compound & symmetry & functional & decomposition energy per H2 released [eV per molecule] & first-stage gravimetric H2 release capacity [%] \\
\hline
RbNiH3 & P63/mmc & r2SCAN & 0.78 & 1.37 \\